Simulation summary

Crystal  Symmetry  Method  Bulk modulus [GPa]
monoclinic C4H4F3LiO6S  P21/c  r2SCAN+rVV10  14
orthorhombic Co5Sc2B4  Fmmm  r²SCAN  213